First-principles data

Within PBE0-D3(BJ)//ωB97X-D3(BJ), the gas-phase protolysis WCl3F2 + HF → WCl2F3 + HCl (remark: the same calculation in ωB97M-V missed its lab check on activation energies; the saddle lies below the separated products; strong spin-orbit coupling is left out) is found to have a ΔH‡(298 K) relative to separated reactants on the doublet surface of -22.6 kJ mol⁻¹.
the vapor-phase conversion of TiBr$_{4}$ to Ti(CH$_{3}$C(O)O)Br$_{3}$ by protonolysis with CH$_{3}$C(O)OH (byproduct HBr) was studied in r²SCAN-D4//ωB97X-D3(BJ) (remark: the same calculation in ωB97M-V missed its lab check on activation energies), where its enthalpy barrier at 298 K with respect to the free reactants on the singlet potential energy surface equals 6.8 kJ mol⁻¹.